Formula & Case & Theory & Remark & log10 of the rate constant of the barrier-crossing step at 25 °C, with k in s⁻¹ & log10 of the rate constant of the barrier-crossing step at 250 °C, with k in s⁻¹ & log10 of the rate constant of the barrier-crossing step at 600 °C, with k in s⁻¹ \\
\hline
Ti(0001) with 3.4 F/nm² on the terrace & etch step *TiF + *F → TiF2(g) (the Ti is an adatom, and takes F from the terrace), 1.19 nm² cell & transition-state theory on r²SCAN+rVV10 & not checked against measurements; r2SCAN+rVV10's magnetism here may be an artefact; the products lie above the transition state & 2.1 & 6.8 & 9.3 \\